r2SCAN run on IrO5Y (C2/c) finished: states at Fermi level with spin-orbit coupling = 0.32 per eV per atom, cohesive energy with spin-orbit coupling = 5.23 eV/atom